Simulation summary

TaSbAs (P1) by SOGGA (remark: doubtful: it includes the strain energy of another functional's geometry) => energy relative to the composition-weighted average of TaAs2 and TaSb2 in their C2/m forms 35.31 meV atom⁻¹